DFT results

r²SCAN+rVV10 run on ZrSi2-type HfGe2(021)/monoclinic MgGeO3(110) finished: shortest distance across = 2.16 Å, interface dipole = 0.744 eV
r²SCAN+rVV10 run on cubic SrF2(110)/cubic SiGe(110), lattice match 2 finished: work of separation = 0.223 J/m², shortest distance across = 3.08 Å, interface dipole = -0.207 eV
r²SCAN+rVV10 with HSE06 band edges run on tetragonal RbAlF4(100)/γ-Li3PO4(110) heterostructure, lattice match 2 finished: valence offset (film less substrate) = -1.99 eV, conduction offset (film less substrate) = -0.290 eV
r2SCAN run on Ag3Sc/a-Al2O3 interface (remark: a learned potential made the glass) finished: work function of the parted electrode = 3.40 eV, unrelaxed work of separation = 1.81 J/m²
r²SCAN+rVV10 run on monoclinic ZnSiO3(100)/trigonal MgO2H2(0001) finished: work of separation = 0.989 J/m², shortest distance across = 1.83 Å, interface dipole = 3.57 eV
r²SCAN+rVV10 run on CdCl2 on In2Se3-oct finished: binding energy = 10.1 meV/Å², spacing = 3.39 Å, interface dipole = -0.0777 eV
r2SCAN run on Ta in Ni at 600 K finished: free energy of segregation to grain boundaries = -0.529 eV, segregation energy at the deepest site = -0.629 eV, volume added per dissolved atom = 6.73 Å³
r²SCAN+rVV10 with HSE06 band edges run on orthorhombic Ag2BaSnSe4(001)/hexagonal MgTe(10-10) heterostructure finished: valence offset (film less substrate) = 0.759 eV, conduction offset (film less substrate) = -1.48 eV